First-principles data

At the r2SCAN level, MgRhH2 (space group P4/mmm) shows an unscreened plasma frequency ω_p from the r²SCAN functional of 6.09 eV, an electrical resistivity of a square nanowire 8 nm wide at room temperature (r2SCAN) of 9.9 micro-ohm cm, a resistivity due to phonon scattering at 77 K, calculated with Ziman's formula of 0.45 micro-ohm cm, a r2SCAN phonon-limited TCR at room temperature of 0.48 % per K, a Drude relaxation time at room temperature (r2SCAN) of 20.9 fs and a maximum-to-minimum directional resistivity ratio from the r²SCAN functional of 4.64.

At the r2SCAN level, CeIr (space group #63) shows an unscreened plasma frequency ω_p from the r²SCAN functional of 3.87 eV, an electrical resistivity of a square nanowire 8 nm wide at room temperature (r2SCAN) of 24.7 micro-ohm cm, a ρ_ph(77 K) from Ziman's formula with r2SCAN of 3.57 micro-ohm cm, a r2SCAN phonon-limited TCR at room temperature of 0.34 % per K, a Drude relaxation time at room temperature (r2SCAN) of 19.2 fs and a ρ_max/ρ_min over crystal directions of 1.49.

According to r2SCAN, Nb₅Si₃B (space group #193) has an unscreened plasma frequency ω_p from the r²SCAN functional of 3.56 eV, an electrical resistivity of a square nanowire 8 nm wide at room temperature (r2SCAN) of 50.5 micro-ohm cm, a ρ_ph(77 K) from Ziman's formula with r2SCAN of 4.18 micro-ohm cm, a r2SCAN phonon-limited TCR at room temperature of 0.401 % per K, a Drude relaxation time at room temperature (r2SCAN) of 9.8 fs and a ρ_max/ρ_min over crystal directions of 1.22.

According to r2SCAN, ThAu₃ (space group #194) has an unscreened plasma frequency ω_p from the r²SCAN functional of 4.41 eV, an electrical resistivity of a square nanowire 8 nm wide at room temperature (r2SCAN) of 44.3 micro-ohm cm, a ρ_ph(77 K) from Ziman's formula with r2SCAN of 10.40 micro-ohm cm, a r2SCAN phonon-limited TCR at room temperature of 0.34 % per K, a Drude relaxation time at room temperature (r2SCAN) of 5.7 fs and a ρ_max/ρ_min over crystal directions of 1.61.

At the r2SCAN level, LaAu (space group Cmcm) shows an unscreened plasma frequency ω_p from the r²SCAN functional of 4.11 eV, an electrical resistivity of a square nanowire 8 nm wide at room temperature (r2SCAN) of 35.7 micro-ohm cm, a ρ_ph(77 K) from Ziman's formula with r2SCAN of 5.31 micro-ohm cm, a r2SCAN phonon-limited TCR at room temperature of 0.34 % per K, a Drude relaxation time at room temperature (r2SCAN) of 12.0 fs and a ρ_max/ρ_min over crystal directions of 1.21.

At the r2SCAN level, Ba₂NiSi₃ (space group #189) shows an unscreened plasma frequency ω_p from the r²SCAN functional of 2.71 eV, an electrical resistivity of a square nanowire 8 nm wide at room temperature (r2SCAN) of 24.0 micro-ohm cm, a ρ_ph(77 K) from Ziman's formula with r2SCAN of 9.15 micro-ohm cm, a phonon-limited TCR at room temperature of 0.368 % per K, a Drude relaxation time at room temperature (r2SCAN) of 12.5 fs and a maximum-to-minimum directional resistivity ratio from the r²SCAN functional of 11.43.

According to r2SCAN, CrB-type scandium monosilicide has an unscreened plasma frequency ω_p from the r²SCAN functional of 4.01 eV, an electrical resistivity of a square nanowire 8 nm wide at room temperature (r2SCAN) of 13.7 micro-ohm cm, a ρ_ph(77 K) from Ziman's formula with r2SCAN of 1.44 micro-ohm cm, a r2SCAN phonon-limited TCR at room temperature of 0.41 % per K, a Drude relaxation time at room temperature (r2SCAN) of 17.0 fs and a maximum-to-minimum directional resistivity ratio from the r²SCAN functional of 5.43.

According to r2SCAN, RbHg₃ (space group #194) has an unscreened plasma frequency ω_p from the r²SCAN functional of 4.03 eV, a ρ_ph(77 K) from Ziman's formula with r2SCAN of 15.19 micro-ohm cm, a r2SCAN phonon-limited TCR at room temperature of 0.33 % per K, a τ_Drude(300 K) of 5.0 fs, a maximum-to-minimum directional resistivity ratio from the r²SCAN functional of 4.12 and an electrical resistivity due to phonon scattering at room temperature in the direction of highest conductivity, calculated with r²SCAN of 30.16 micro-ohm cm.

According to r2SCAN, L12 ZrIr₃ (space group #221) has an unscreened plasma frequency ω_p from the r²SCAN functional of 6.27 eV, an electrical resistivity of a square nanowire 8 nm wide at room temperature (r2SCAN) of 20.3 micro-ohm cm, a ρ_ph(77 K) from Ziman's formula with r2SCAN of 1.48 micro-ohm cm, a r2SCAN phonon-limited TCR at room temperature of 0.36 % per K, a Drude relaxation time at room temperature (r2SCAN) of 13.3 fs and a maximum-to-minimum directional resistivity ratio from the r²SCAN functional of 1.

According to r2SCAN, phi-AgIn₂ (space group #140) has an unscreened plasma frequency ω_p from the r²SCAN functional of 8.18 eV, an electrical resistivity of a square nanowire 8 nm wide at room temperature (r2SCAN) of 24.9 micro-ohm cm, a ρ_ph(77 K) from Ziman's formula with r2SCAN of 3.01 micro-ohm cm, a r2SCAN phonon-limited TCR at room temperature of 0.339 % per K, a Drude relaxation time at room temperature (r2SCAN) of 5.6 fs and a ρ_max/ρ_min over crystal directions of 1.12.

According to r2SCAN, CaNiAl9 (space group P63/mmc) has an unscreened plasma frequency ω_p from the r²SCAN functional of 4.75 eV, an electrical resistivity of a square nanowire 8 nm wide at room temperature (r2SCAN) of 29.0 micro-ohm cm, a ρ_ph(77 K) from Ziman's formula with r2SCAN of 2.15 micro-ohm cm, a r2SCAN phonon-limited TCR at room temperature of 0.383 % per K, a Drude relaxation time at room temperature (r2SCAN) of 13.3 fs and a ρ_max/ρ_min over crystal directions of 1.21.

At the r2SCAN level, TiAl3 (space group I4/mmm) shows an unscreened plasma frequency ω_p from the r²SCAN functional of 3.35 eV, an electrical resistivity of a square nanowire 8 nm wide at room temperature (r2SCAN) of 31.9 micro-ohm cm, a ρ_ph(77 K) from Ziman's formula with r2SCAN of 0.94 micro-ohm cm, a r2SCAN phonon-limited TCR at room temperature of 0.42 % per K, a Drude relaxation time at room temperature (r2SCAN) of 31.6 fs and a maximum-to-minimum directional resistivity ratio from the r²SCAN functional of 2.52.